Crystal; Symmetry; Functional; Result
scandium selenide (Sc5Se6); C2/m; r2SCAN meta-GGA; "average QTAIM atomic volume of Sc 11.2 Å3; average QTAIM atomic volume of Se 30.7 Å3"
intermetallic LiHfNiGa; F-43m; r2SCAN meta-GGA; "average QTAIM atomic volume of Li 3.0 Å3; average QTAIM atomic volume of Hf 15.2 Å3; average QTAIM atomic volume of Ni 18.0 Å3; average QTAIM atomic volume of Ga 18.8 Å3"
intermetallic BaPt4Zn6; P-6m2; r2SCAN meta-GGA; "average QTAIM atomic volume of Ba 23.4 Å3; average QTAIM atomic volume of Pt 22.6 Å3; average QTAIM atomic volume of Zn 13.1 Å3"
Yb2SnNbO6; C2/m; r2SCAN meta-GGA; "average QTAIM atomic volume of Yb 14.2 Å3; average QTAIM atomic volume of Sn 20.6 Å3; average QTAIM atomic volume of Nb 9.0 Å3; average QTAIM atomic volume of O 14.1 Å3"
intermetallic Sr2Zn5Ga3; P-4m2; r2SCAN meta-GGA; "average QTAIM atomic volume of Sr 19.1 Å3; average QTAIM atomic volume of Zn 19.6 Å3; average QTAIM atomic volume of Ga 21.8 Å3"
LiBaYO3; Cmcm; r2SCAN meta-GGA; "average QTAIM atomic volume of Li 2.7 Å3; average QTAIM atomic volume of Ba 23.7 Å3; average QTAIM atomic volume of Y 12.5 Å3; average QTAIM atomic volume of O 16.3 Å3"
RhTe; P21/c; r2SCAN meta-GGA; "average QTAIM atomic volume of Rh 17.8 Å3; average QTAIM atomic volume of Te 23.1 Å3"
potassium scandium neptunium selenide (K2ScNpSe4); P2/m; r2SCAN+rVV10; "average QTAIM atomic volume of K 21.2 Å3; average QTAIM atomic volume of Sc 11.4 Å3; average QTAIM atomic volume of Np 21.8 Å3; average QTAIM atomic volume of Se 37.2 Å3"
intermetallic Ag5Zn; R32; r2SCAN meta-GGA; "average QTAIM atomic volume of Ag 17.3 Å3; average QTAIM atomic volume of Zn 14.0 Å3"
intermetallic Hf4Co2Ga5; P2/m; r2SCAN meta-GGA; "average QTAIM atomic volume of Hf 14.6 Å3; average QTAIM atomic volume of Co 15.5 Å3; average QTAIM atomic volume of Ga 19.1 Å3"
LaNiRhGe2; P4/nmm; r2SCAN meta-GGA; "average QTAIM atomic volume of La 20.4 Å3; average QTAIM atomic volume of Ni 14.8 Å3; average QTAIM atomic volume of Rh 18.9 Å3; average QTAIM atomic volume of Ge 17.1 Å3"
K4SnCl6; R-3c; r2SCAN+rVV10; "average QTAIM atomic volume of K 21.5 Å3; average QTAIM atomic volume of Sn 20.8 Å3; average QTAIM atomic volume of Cl 35.0 Å3"
intermetallic MoPd2Cu; P4/mmm; r2SCAN meta-GGA; "average QTAIM atomic volume of Mo 13.8 Å3; average QTAIM atomic volume of Pd 15.6 Å3; average QTAIM atomic volume of Cu 11.4 Å3"
cesium beryllium bromide (CsBeBr3); C2/m; r2SCAN+rVV10; "average QTAIM atomic volume of Cs 37.9 Å3; average QTAIM atomic volume of Be 2.1 Å3; average QTAIM atomic volume of Br 39.6 Å3"
intermetallic PdAu; C2/m; r2SCAN meta-GGA; "average QTAIM atomic volume of Pd 15.2 Å3; average QTAIM atomic volume of Au 17.2 Å3"
RbTiSnCl6; C2; r2SCAN+U+rVV10; "average QTAIM atomic volume of Rb 29.0 Å3; average QTAIM atomic volume of Ti 9.7 Å3; average QTAIM atomic volume of Sn 24.1 Å3; average QTAIM atomic volume of Cl 33.0 Å3"